Calculated properties

| Formula | Case | Method | Remark | Isotropic ⁷³Ge hyperfine coupling a [MHz] | Axial ⁷³Ge hyperfine coupling b (A∥ = a + 2b) [MHz] |
|---|---|---|---|---|---|
| zinc-blende SiGe | vacancy on the Si sublattice next to C replacing Si, an ordered alloy, charge +1, spin 1/2, about Cs symmetry, nucleus: Ge with 1 C at 2.07 Å and 2 Si at 2.47 Å, with the most spin | PBEsol on HSE06 geometries | sensitive to the k-mesh; the isotropic part lacks core polarization | -100 | -10.8 |
| Ge-I | F in an interstitial position next to the vacancy, at the measured lattice, charge -2, spin 1/2, about C1 symmetry, nucleus: Ge with 4 Ge at 2.46 to 2.52 Å, 2.52 Å from the atom with the most spin | r²SCAN on HSE06 geometries | probably depends on the cell's size; sensitive to the k-mesh; rough, as it's sensitive to the k-mesh; the isotropic part lacks core polarization | -22.7 | -2.68 |